Simulation summary

KIn3Cr2O14H6 [R-3m] by DFT-HSE06 → electronic permittivity 3.01, refractive index 1.73, birefringence 0.021, reflectance below the gap 0.072, electronic polarisability 29.9 Å³ per formula unit
Cd4SeS3 [R3m] by r2SCAN and r2SCAN+rVV10 (remark: signs depend on the cell's orientation) → electrons' part of the Pockels coefficient (r33) -2.73 pm/V, electrons' part of the Pockels coefficient (r22) -1.79 pm/V, electrons' part of the Pockels coefficient (r13) 1.09 pm/V, electrons' part of the Pockels coefficient (r51) 1.10 pm/V